DFT results

GLLB-SC gives cesium silver bismuth chloride double perovskite (ε_biax = -2.4% in the (111) plane) a mh* (harmonic average over directions) of 0.461 mₑ.